DFT results

GaAl3P4 (P-43m), Cr on Ga's site, an ordered alloy by HSE06 hybrid DFT (remark: this method missed its lab check) => highest stable charge 1 e
α-cristobalite SiO2(101) surface with 4.9 single silanol groups per nm², band of the bend of OH bonded to Si (mixed with the Si-O stretch of OH bonded to Si; motion of the slab's own bonds; the higher in wavenumber of 2 such; 4 modes per cell) at the reacting site before the step O-SiMe3* + BCl3 → O-BCl2* + SiMe3Cl (earlier: SiMe3(NMe2) binds at O-H and loses NMe2 as HNMe2), computational cell 1.6 nm² in area by rev-vdW-DF2 (remark: not checked against measurements) => infrared intensity (per cell, field normal to the surface) 31 km/mol